DFT results

crystal  case  functional  remark  result
S in fcc Cu (at the Σ3 (111)[1-10] coherent twin STGB)  solute in place of Cu, solute density per area 1.51 nm⁻²  LAK + Landauer transport  the same calculation in r2SCAN missed its lab check on pure metals' clean boundaries; the solute hardly binds there; the solute's site lies off the boundary plane; may not be converged  excess specific resistance relative to the clean boundary 0.226 fΩ m²; RA product 0.252 fΩ m²; 1 − T̄ (T̄ = mean electron transmission probability) 21.9 %; Landauer G/A 0.8703 ×10¹⁵ S/m²
Ta at the symmetric (10-13)[1-210] tilt GB in Ru (hcp)  solute in place of Ru, solute density per area 2.25 nm⁻²  LAK + Landauer transport  the same calculation in r2SCAN missed its lab check on pure metals' clean boundaries; may not be converged  excess specific resistance relative to the clean boundary 0.112 fΩ m²; RA product 0.430 fΩ m²; 1 − T̄ (T̄ = mean electron transmission probability) 43.1 %; Landauer G/A 1.003 ×10¹⁵ S/m²
molybdenum replacing nickel at a Σ5 (310)[001] symmetrical tilt boundary in CsCl-structured NiAl  3.86 at/nm² of solute  PBEsol + Landauer transport  the same calculation in r2SCAN missed its lab check on pure metals' clean boundaries; may not be converged  excess specific resistance relative to the clean boundary 0.24 fΩ m²; RA product 0.796 fΩ m²; 1 − T̄ (T̄ = mean electron transmission probability) 44.5 %; Landauer G/A 0.5588 ×10¹⁵ S/m²
S at the Σ3 (112)[1-10] symmetric tilt grain boundary (coherent twin) in bcc Mo  substituting for Mo, 8.22 solute atoms per nm²  r²SCAN + Landauer transport  this method missed its lab check on pure metals' clean boundaries; the solute changed the boundary's structure; may not be converged  excess specific resistance relative to the clean boundary 0.564 fΩ m²; RA product 1.22 fΩ m²; 1 − T̄ (T̄ = mean electron transmission probability) 59.5 %; Landauer G/A 0.4858 ×10¹⁵ S/m²
symmetric Σ9 (221)[1-10] tilt boundary with Si-for-Ru substitution in RuAl (CsCl prototype)  3.75 at/nm² of solute  LAK + Landauer transport  the same calculation in r2SCAN missed its lab check on pure metals' clean boundaries; may not be converged  excess specific resistance relative to the clean boundary 1.17 fΩ m²; RA product 2.07 fΩ m²; 1 − T̄ (T̄ = mean electron transmission probability) 74.0 %; Landauer G/A 0.3576 ×10¹⁵ S/m²
Cl at the Σ7 (321)[-111] symmetric tilt grain boundary in fcc Rh  substituting for Rh, 3.7 solute atoms per nm²  LAK + Landauer transport  the same calculation in r2SCAN missed its lab check on pure metals' clean boundaries; the solute changed the boundary's structure; may not be converged  excess specific resistance relative to the clean boundary 0.046 fΩ m²; RA product 0.541 fΩ m²; 1 − T̄ (T̄ = mean electron transmission probability) 55.7 %; Landauer G/A 1.030 ×10¹⁵ S/m²
O at the Σ7(321)[-111] symmetric tilt GB in bcc W  interstitial solute, N/A = 1.06 nm⁻²  LAK + Landauer transport  the same calculation in r2SCAN missed its lab check on pure metals' clean boundaries; may not be converged  excess specific resistance relative to the clean boundary 0.14 fΩ m²; RA product 1.51 fΩ m²; 1 − T̄ (T̄ = mean electron transmission probability) 52.3 %; Landauer G/A 0.3463 ×10¹⁵ S/m²
interstitial carbon impurity at the 104° asymmetrical (2 -3 5)/(-1 0 -1) boundary in NiSi (MnP prototype)  site at rank 104 of 147 in descending stability according to a machine-learned interatomic potential, solute atoms per area 0.79 nm⁻²  r²SCAN + Landauer transport  this method missed its lab check on pure metals' clean boundaries; may depend on the cell's size; may not be converged  excess specific resistance relative to the clean boundary 0.19 fΩ m²; RA product 2.13 fΩ m²; average probability that an electron coming from the (2 -3 5) grain is reflected 54.4 %; average probability that an electron coming from the (-1 0 -1) grain is reflected 57.8 %; Landauer G/A 0.2634 ×10¹⁵ S/m²
Mo solutes at the symmetric Σ11 (113)[1-10] tilt boundary in fcc Ir  solute in place of Ir, solute density per area 2.72 nm⁻²  PBEsol + Landauer transport  the same calculation in r2SCAN missed its lab check on pure metals' clean boundaries; the solute hardly binds there; the solute's site lies off the boundary plane; may not be converged  excess specific resistance relative to the clean boundary 0.11 fΩ m²; RA product 0.388 fΩ m²; 1 − T̄ (T̄ = mean electron transmission probability) 44.3 %; Landauer G/A 1.141 ×10¹⁵ S/m²
Mo substituting for Si at the Σ11 (113)[1-10] symmetric tilt grain boundary in fluorite CoSi2  2.13 solute atoms per nm²  LAK + Landauer transport  the same calculation in r2SCAN missed its lab check on pure metals' clean boundaries; may not be converged  excess specific resistance relative to the clean boundary 2.27 fΩ m²; RA product 4.34 fΩ m²; 1 − T̄ (T̄ = mean electron transmission probability) 77.5 %; Landauer G/A 0.1788 ×10¹⁵ S/m²
C11b MoSi2 (112)[1-10] symmetric tilt GB with Al on Si sites  4.89 at/nm² of solute  LAK + Landauer transport  the same calculation in r2SCAN missed its lab check on pure metals' clean boundaries; may not be converged; sensitive to the cell, as the crystal has few channels  excess specific resistance relative to the clean boundary 39.3 fΩ m²; RA product 55.6 fΩ m²; 1 − T̄ (T̄ = mean electron transmission probability) 86.6 %; Landauer G/A 0.01557 ×10¹⁵ S/m²
symmetric (210)[001] tilt GB (Σ = 5) in L1_2-phase Al3Sc decorated with O interstitials  0.89 at/nm² of solute  PBEsol + Landauer transport  the same calculation in r2SCAN missed its lab check on pure metals' clean boundaries; may not be converged  excess specific resistance relative to the clean boundary 0.24 fΩ m²; RA product 1.72 fΩ m²; 1 − T̄ (T̄ = mean electron transmission probability) 49.8 %; Landauer G/A 0.2903 ×10¹⁵ S/m²
C54 TiSi2 (011) twin boundary with interstitial fluorine  coverage of 0.88 solute atoms per nm², with c the longest axis and a the shortest  r²SCAN + Landauer transport  this method missed its lab check on pure metals' clean boundaries; may not be converged  excess specific resistance relative to the clean boundary 0.272 fΩ m²; RA product 1.10 fΩ m²; 1 − T̄ (T̄ = mean electron transmission probability) 40.1 %; Landauer G/A 0.3663 ×10¹⁵ S/m²